Simulation summary

Hf₃GeO₈ (space group I-42m, no. 121) was studied in r2SCAN for the defects, against the other code's G0W0 band edges, where its p-type Fermi-level pinning energy relative to the G₀W₀ valence band maximum equals 1.96 eV.